First-principles data

compound  space group  system  theory  remark  result
HfO2  Pca21  Si on Hf's site next to Ti on Hf's site, in its lowest form at each charge  DD-r2SCAN  the spin is unsure; its two charges lie on unlike sites or axes; not checked against measurements  trap level E_t − E_v (-/2-) 5.52 eV; linear pressure coefficient of ε(-1/-2) − E_VBM 53 meV/GPa; pressure coefficient of E_C − ε(-1/-2) -41 meV/GPa
a-SiO2 with surface Si–CH3 groups (4.1 nm⁻²)  -  one impact of a neutral 25 eV Kr atom, along the surface normal, aiming point 0.1 Å from the uppermost Si atom, trajectory missing H 1.7 Å above the top by 1.28 Å and C 0.8 Å above the top by 1.40 Å, 0 K slab  PBEsol on r2SCAN geometries  not checked against measurements; one trajectory, not a mean; a learned potential made the glass; too near zero to tell its sign  E_final − E_initial (relaxed slab + outgoing species at rest vs. untouched slab + free projectile) 0.27 eV